AlN (P6_3mc), ordered alloy with yttrium at a site fraction x = 1/8 on the aluminum sublattice, B4 parent lattice, cell formula Al7YN8, cell symmetry P3m1, total charge 0, tensile axis [0001], uniaxial stress conditions
functional: GGA-PBEsol
remark: not checked against measurements; earlier instabilities weren't tested
change in ideal tensile strength relative to the pure host: -27.5 %